Calculated properties

[r2SCAN] Al2Y6ON (space group No. 225): reflectance at 450 nm = 60 %, reflectance at 550 nm = 56 %, reflectance at 633 nm = 62 %, reflectance at 650 nm = 61 %
[r2SCAN] Np2ScNaO8 (space group No. 65): conduction-band effective mass = 4.90 m_e
[r²SCAN+U+rVV10] VNaCl4 (space group No. 15): Vzz at the Na nucleus = -0.48 ×10²¹ V/m², ηQ(Na) = 0.88, absolute value of eQV_zz/h at the sodium nucleus = 1.20 MHz, maximum sodium nuclear quadrupole resonance (NQR) frequency = 0.675 MHz, Vzz at the V nucleus = -8.13 ×10²¹ V/m², ηQ(V) = 0.01
[r2SCAN] SnAl2Pt9 (space group No. 123): elastic modulus c11 = 339 GPa, elastic modulus c12 = 191 GPa, elastic modulus c13 = 185 GPa, elastic modulus c33 = 337 GPa, elastic modulus c44 = 95.1 GPa, elastic modulus c66 = 102 GPa
[r2SCAN] In4Au3AgBa2 (space group No. 115): ρλ along the worst axis = 30.0 ×10⁻¹⁶ Ω m²
[r2SCAN] In4Ca9 (space group No. 87): elastic modulus c16 = -2.7 GPa
[r²SCAN+rVV10] Bi2CoHo6 (space group No. 189) (remark: 4f levels left out): calculated energy gap = 0.00 eV
[r2SCAN] WNb2Si6 (space group No. 21): average net Bader charge per Nb atom = 0.89 e, average net Bader charge per W atom = 0.21 e, average net Bader charge per Si atom = -0.33 e
[r2SCAN] Pt2Pd2La3Ge4 (space group No. 71): reflectance trough wavelength = 420 nm, reflectance R(λ_dip) = 35 %
[r²SCAN+rVV10] C12H6Cl2N4O5 (space group P-1): cell volume per atom = 11.7 Å³/atom
[r2SCAN] NbZr2C3 (space group No. 62): average net Bader charge per Zr atom = 1.99 e, average net Bader charge per Nb atom = 1.86 e, average net Bader charge per C atom = -1.95 e
[r2SCAN] Al2Pd2ZrMg (space group No. 164): absolute value of eQV_zz/h at the zirconium nucleus = 22.3 MHz, maximum zirconium nuclear quadrupole resonance (NQR) frequency = 6.70 MHz, Vzz at the Pd nucleus = 8.74 ×10²¹ V/m², ηQ(Pd) = 0.00, absolute value of eQV_zz/h at the palladium nucleus = 140 MHz, maximum palladium nuclear quadrupole resonance (NQR) frequency = 41.9 MHz
[r²SCAN+rVV10] C12H22B12Cl12N4 (space group No. 2): electron m* at 18° relative to the c axis = 0.89 m_e, electron effective mass at 18° from [1−10] = 1.1 m_e, electron effective mass at 17° from [111] = 1.5 m_e
[r²SCAN+U shifted to the HSE06 gap] MoIn2NaF8 (space group No. 12): n (E ∥ b, λ = 589 nm) = 1.63, refractive index at 589 nm for light polarized at 5° to a = 1.63, principal refractive index at 589 nm (axis nearly normal to the ab plane) = 1.82
[r²SCAN+U+rVV10] Mn3SeI7 (space group No. 156): average net Bader charge per Mn atom = 1.19 e, average net Bader charge per Se atom = -0.64 e, average net Bader charge per I atom = -0.42 e
[r²SCAN + SOC] RhCo2Cr (space group No. 119): magneto-crystalline anisotropy energy density K_MCA = -0.63 MJ/m³, magnetic anisotropy energy (MAE) = -0.064 meV per magnetic atom, spin contribution to the magnetization = 0.23 T
[r2SCAN] In4MgSr (space group No. 71): In 5s orbital occupancy per atom = 1.2, occupied In 5s band centre relative to EF = -5.71 eV, In 5p orbital occupancy per atom = 2.5, occupied In 5p band centre relative to EF = -2.65 eV
[HSE06] BiTl3S3 (space group No. 11): calculated lowest direct bandgap = 1.23 eV, calculated electronic band gap Eg with SOC included = 0.87 eV, calculated SOC-corrected minimum direct gap = 0.94 eV
[r²SCAN+rVV10] Rb3YPu2Te6 (space group C2/m): maximum local spin magnetic moment μ_spin within a sphere = 4.97 μ_B
[r2SCAN] Ba3H5Br (space group No. 63): valence-band separation Ev1 − Ev2 = 0.12 eV
[HSE06] Hg2Ag2BaO4 (space group No. 125): calculated lowest direct bandgap = 2.46 eV, calculated electronic band gap Eg with SOC included = 1.96 eV, calculated SOC-corrected minimum direct gap = 2.37 eV
[r²SCAN+U] NbTiCa2O6 (space group No. 11): elastic modulus c46 = 4.4 GPa
[r²SCAN+rVV10] SrCaAgSb (space group F-43m): Ca–Ag nearest-neighbor distance = 3.33 Å, Sr–Ag nearest-neighbor distance = 3.33 Å, Sr–Sb nearest-neighbor distance = 3.33 Å
[r2SCAN] AgGe13Si17P (space group No. 6): Ag 4d orbital occupancy per atom = 9.6, occupied Ag 4d band centre relative to EF = -5.54 eV, Ge 4s orbital occupancy per atom = 1.3, occupied Ge 4s band centre relative to EF = -9.57 eV, Ge 4p orbital occupancy per atom = 2.7, occupied Ge 4p band centre relative to EF = -3.97 eV